As2 C2 Hf1 Ta3 in P3m1, (11-20) slab, t_film = 8.3 Å / DFT-PBEsol / surface energy 2.64 J m⁻²
La3PdGa3Ge2 in P-62m, (10-10) surface, 18.8 Å film / DFT-HSE06 (remark: doubtful: it includes the strain energy of another functional's geometry) / surface energy 0.87 J m⁻²
zinc monoxide in Pnma, (001) slab, t_film = 10.4 Å / DFT-PBEsol / surface energy 0.60 J m⁻²
Ag2 Ir1 Zn8 in Immm, (001) slab, t_film = 5.7 Å / SevenNet-0 (machine-learned potential) / surface energy 0.82 J m⁻²
Pd2 Ti3 in P4/mmm, (110) slab, t_film = 6.0 Å / DFT-PBEsol / surface energy 2.04 J m⁻²
Hf4CN in I41md, (110) surface, 8.0 Å film / vdW-DF2 (remark: doubtful: it includes the strain energy of another functional's geometry) / surface energy 1.96 J m⁻²
HfNbInC in P-3m1, (11-20) surface, 8.1 Å film / SevenNet-0 (machine-learned potential) / surface energy 1.78 J m⁻²
In3 Te1 in P4/mmm, (110) slab, t_film = 13.9 Å / WC (remark: doubtful: it includes the strain energy of another functional's geometry) / surface energy 0.34 J m⁻²
TaW3Mo8 in Immm, (001) surface, 4.7 Å film / WC (remark: doubtful: it includes the strain energy of another functional's geometry) / surface energy 3.92 J m⁻²
B1 C3 Sc3 in P4/mmm, (110) slab, t_film = 4.7 Å / DFT-HSE06 (remark: doubtful: it includes the strain energy of another functional's geometry) / surface energy 1.20 J m⁻²
Au5 Cu4 Ge1 in P4/mmm, (110) slab, t_film = 8.8 Å / DFT-PBEsol / surface energy 1.11 J m⁻²
ordered Hf0.5Zr0.5Si in P4/mmm, (110) slab, t_film = 13.3 Å / optB88-vdW (remark: doubtful: it includes the strain energy of another functional's geometry) / surface energy 1.22 J m⁻²
Ba4SSe3 in R-3m, (11-20) surface, 9.2 Å film / DFT-PBEsol / surface energy 0.64 J m⁻²
Ni3Si4 in C2/m, (010) surface, 3.6 Å film / DFT-HSE06 (remark: doubtful: it includes the strain energy of another functional's geometry) / surface energy 1.55 J m⁻²
I6 K1 Mn1 Sb1 in P312, (11-20) slab, t_film = 7.6 Å / MACE-MPA-0 (machine-learned potential) / surface energy 0.05 J m⁻²
Ba2 Bi1 Nb1 O6 in C2/m, (010) slab, t_film = 9.0 Å / DFT (LDA) (remark: doubtful: it includes the strain energy of another functional's geometry) / surface energy 1.15 J m⁻²